Calculated properties

[r2SCAN+rVV10] BaSnH2Cl8 (#2): average net Bader charge per Ba atom = 1.66 e, average net Bader charge per Sn atom = 2.14 e, average net Bader charge per H atom = 0.40 e, average net Bader charge per Cl atom = -0.57 e
[r²SCAN] LaPt3Sn (#107): bulk modulus K = 131 GPa
[r²SCAN] Hf4FeCo3 (#139): calculated energy gap = 0.00 eV
[r²SCAN] Na3Mn2ScSe6 (#12): resistivity × MFP, worst axis = 104 ×10⁻¹⁶ Ω m², transport spin polarisation = 100 %
[HSE06] DyPSe4 (#2) (remark: 4f levels left out): calculated energy gap = 1.97 eV
[r²SCAN] NbPdCu2 (Pmmn): Nb-4d N(E_F) per eV per Nb atom = 1.29, Pd-4d N(E_F) per eV per Pd atom = 0.23, Cu-3d N(E_F) per eV per Cu atom = 0.12
[r²SCAN] SrIrGa3 (Cmcm): plasma frequency ω_p = 3.42 eV, root mean square (RMS) electron velocity on the Fermi surface = 4.42 ×10⁵ m/s, interconnect figure of merit ρλ = 20.7 ×10⁻¹⁶ Ω m², lowest plasma frequency ω_p = 3.14 eV, highest plasma frequency ω_p in any direction = 3.89 eV, product of resistivity and electron mean free path along the most favourable axis = 17.5 ×10⁻¹⁶ Ω m²
[r2SCAN + spin-orbit coupling] YbHf(PO4)2 (#12): r2SCAN band gap with spin-orbit coupling = 0.00 eV
[r2SCAN+U] NaCu3F7 (#15): mean Bader atomic volume of sodium = 8.6 Å³, mean Bader atomic volume of copper = 9.6 Å³, mean Bader atomic volume of fluorine = 13.3 Å³
[r²SCAN] β-BiTaO4: rate of change of the band gap with pressure = -31.4 meV/GPa, calculated volumetric deformation potential of the energy gap = 3.17 eV, calculated dE_g^dir/d ln V = 3.17 eV, hydrostatic bulk modulus = 101 GPa
[r2SCAN+rVV10] EuGa2Te4 (#66): maximum local spin magnetic moment μ_spin within a sphere = 6.91 μB
[r²SCAN] Pr2Ru2O7 pyrochlore: effective mass of electrons = 1.40 mₑ
[r²SCAN] K2TeOF4 (Cmcm): principal EFG component V_zz at the F site = 8.79 ×10²¹ V/m², quadrupole asymmetry parameter for fluorine = 0.37
[r2SCAN+rVV10 shifted to the HSE06 gap] C9H6Cd2Cl3N7 (#4): refractive index along the b axis at 589 nm = 1.67, n(589 nm) at 18° from the a axis = 1.88, refractive index (589 nm, 16° from c) = 2.05
[r2SCAN+rVV10] K2MoO2S2 (#15): enthalpy of formation = -1.72 eV atom⁻¹
[r²SCAN] Na3TcO5 (P3121): energy above the convex hull = 0.0 meV/atom, atomisation energy per atom = 4.40 eV atom⁻¹, ρ_calc = 3.50 g/cm^3
[r2SCAN+U] ScAlCr2O6 (#146): energy above the convex hull = 45 meV/atom, ρ_calc = 4.56 g/cm^3
[r²SCAN] Y3Ir2PdIn3 (P-62m): 4d orbital population per Y atom (occupied states) = 2.0, centroid of the occupied Y 4d PDOS (E_F = 0) = -2.51 eV, 5d orbital population per Ir atom (occupied states) = 8.2, centroid of the occupied Ir 5d PDOS (E_F = 0) = -2.33 eV, 4d orbital population per Pd atom (occupied states) = 9.3, centroid of the occupied Pd 4d PDOS (E_F = 0) = -3.45 eV
[r2SCAN+rVV10 shifted to the HSE06 gap] Tl3AgPu2Se6 (#12): refractive index along the b axis at 589 nm = 2.71, RI (589 nm, ⊥ bc plane) = 2.76, RI at 589 nm (along c) = 3.23
[r²SCAN] Co4Ni4Ir (#139): enthalpy of formation = 0.00 eV atom⁻¹
[r²SCAN] Ac2CdTcO6 (C2/m): net magnetization = 0.00 Bohr magnetons per atom
[r²SCAN] CaLaRh2N2 (P-4m2): resistivity × MFP, worst axis = 265 ×10⁻¹⁶ Ω m²
[r²SCAN] ZrTaMn2 (#123): elastic shear modulus = 80.1 GPa, elastic modulus = 211 GPa, Poisson's ratio (μ) = 0.32, ρ_calc = 10.5 g/cm^3, hydrostatic bulk modulus = 190 GPa, universal anisotropy = 0.80
[r²SCAN] Sc2PS (#166): mean Bader atomic volume of scandium = 10.6 Å³, mean Bader atomic volume of phosphorus = 26.5 Å³, mean Bader atomic volume of sulfur = 25.5 Å³